At the r2SCAN+SOC level, the (11-20) surface of YScSe2 (space group R3m) (9.6 Å film) shows a mean density of states in a window of roughly ±0.2 eV centred on E<sub>F</sub> of 0.589 states/eV per atom. At the HSEsol level, the (100) surface of Hf5N4 (space group I4/m) (10.6 Å film) shows a mean density of states in a window of roughly ±0.2 eV centred on E<sub>F</sub> of 0.389 states/eV per atom.